formula  space group  theory  remark  formation energy from the elements [eV atom⁻¹]  experiment
O4SnSr2  P42/ncm, #138  GAM  doubtful: it includes the strain energy of another functional's geometry  -2.10  -
In6Pd4Sr  I-42m, #121  mBEEF  doubtful: it includes the strain energy of another functional's geometry  -0.62  -
Ge6Ir7Y4  Im-3m, #229  r2SCAN+SOC  doubtful: it includes the strain energy of another functional's geometry  -0.93  -
CaIn4Ir  Pmma, #51  DFT (LDA)  -  -0.40  -
AuCa3Pd2  Cmmm, #65  DFT-PBEsol  -  -0.67  -
MgSb2  Cmce  DFT-r2SCAN  -  -0.18  -
AlCu2  P-3m1, #164  PET-OMAD-S (machine-learned potential)  -  -0.20  AlCu2 (γ): formation enthalpy = -68.9 kJ/mol, or -0.238 eV/atom
Hg2Se2Te3Zn3  R3m, #160  r2SCAN+SOC  doubtful: it includes the strain energy of another functional's geometry  -0.47  -
GeLa2SiZn2  C2/m, #12  DFT-r2SCAN  -  -0.76  -
Mg2TiO4  P4122  MACE-MPA-0 (machine-learned potential)  -  -3.04  Mg2TiO4 (Fd-3m): formation enthalpy = -2164 kJ/mol (298 K)
Ag2Ga2GeO6  C2/m, #12  revTPSS  doubtful: it includes the strain energy of another functional's geometry  -1.32  -
RhTa5  P4/mmm, #123  PET-OMAD-S (machine-learned potential)  -  -0.18  -
Al3CuGe2Mg3  P-62m, #189  DFT-r2SCAN  -  -0.19  -
CoHfSi  Pnma, #62  SevenNet-0 (machine-learned potential)  -  -0.89  -
CoCrTaV  I4/mmm, #139  DFT-r2SCAN  doubtful  -0.06  -
Cd3MgSTe3  R3m, #160  DFT-PBEsol  -  -0.52  -
Ag3CuO4  Fmmm, #69  DFT-PBEsol  -  -0.25  -
Ba2CuZn7  P-4m2, #115  vdW-DF3-opt2  doubtful: it relaxed to a cell whose proportions differ from the given one's by over 8%  -0.19  -
Cu3Au-type Pt3Zr  -  optB86b-vdW  doubtful: it includes the strain energy of another functional's geometry  -1.06  Pt3Zr (P63/mmc): formation enthalpy = -552 kJ/mol (298 K)
Al2As6Ga6NP  Amm2, #38  DFT-r2SCAN  -  -0.49  -
CoFeSi2Sr  I-4m2, #119  BLYP  doubtful: it includes the strain energy of another functional's geometry  -0.38  -
Hf5Zn  P4/mmm, #123  r2SCAN-L  doubtful: it includes the strain energy of another functional's geometry  -0.05  -
Ga3InRh4Zr4  Imm2, #44  DFT-PBEsol  -  -0.69  -
TiVGe  I4/mmm  DFT-r2SCAN  -  -0.64  -